DFT results

formula	case	method	remark	result
bare p(2×2) reconstruction of Ge(100), dimers buckled	reaction SiH3* → SiH2* + H* (further dissociation; following SiH3(NiPr2) → SiH3* + NiPr2*; the grafted Si is bonded to one Ge of the surface), 1.28 nm² supercell	r2SCAN+rVV10	not checked against measurements	reaction energy for forming the product at the most favourable site found -0.18 eV
reaction NH* → H* + N* on Al/Cu-terminated η2-CuAl(001) (axes b < c < a)	-	rev-vdW-DF2	not checked against measurements	ΔE<sub>rxn</sub> (species adsorbed separately) 0.52 eV
CH<sub>3</sub>OH* dissociation into CH<sub>3</sub>* and OH* on Ru(0001) with 2.9 preadsorbed PF<sub>3</sub> per nm²	supercell area of 1.02 nm²	optB88-vdW//rev-vdW-DF2	not checked against measurements	ΔE<sub>rxn</sub> (species adsorbed separately) -0.66 eV
ZrO<sub>2</sub>(-111) (monoclinic phase, bare surface)	etch step *ZrBr + HBr(g) → *ZrBr-Br + H (on 1 O), where Br is shared with Zr (HBr splitting its H-Br bond; once the site has reacted with 1 HBr), 1.33 nm² supercell	ωB97M-V//r2SCAN+rVV10	not checked against measurements; other bonds change too; the product isn't quite the equation's	product energy with respect to the separated reactants -1.17 eV
surface reaction Co(CH<sub>3</sub>NC(CH<sub>3</sub>)NCH<sub>2</sub>)(Me-amd)(ads) → Co(Me-amd)(ads) + CH<sub>3</sub>NC(CH<sub>3</sub>)NCH<sub>2</sub>(ads) on CoSi<sub>2</sub>(110) (Co/Si termination)	Me-amd: N,N'-dimethylacetamidinate	RPBE//rev-vdW-DF2	this method puts whole depositions too far uphill	ΔE<sub>rxn</sub> (species adsorbed separately) -2.91 eV
Si(110) covered by 1 ML F (one per top Si atom)	etch step Br(g) → Br (on the site's own Si), with the surface's Si-Si parted (the first reaction of Br• near the Si-Si chain bond of (*Si)(*SiF)SiF2; once the site has reacted with 1 F2), 1.25 nm² supercell	HSE06-D3(BJ)//r2SCAN+rVV10 with a ωB97M-V cluster correction	not checked against measurements; without the halogen atom's spin-orbit coupling	product energy with respect to the separated reactants -1.57 eV
reaction SiHCl<sub>3</sub>* → SiHCl<sub>2</sub>* + Cl* on Ru/Si-terminated CsCl-type RuSi(110) precovered with 7.2 Cl per nm²	supercell area of 0.97 nm²	RPBE//rev-vdW-DF2	not checked against measurements; the layer rearranges into a higher form than its reference, and a lower one may exist; an adsorbed state may be short-lived	ΔE<sub>rxn</sub> (species adsorbed separately) 1.63 eV
the reaction NH3* → NH2* + H* on Rh(211) precovered with 2.8 CH2CHCH2 per nm²	1.07 nm² cell	RPBE//rev-vdW-DF2	not checked against measurements	ΔE<sub>rxn</sub> (species adsorbed separately) 0.18 eV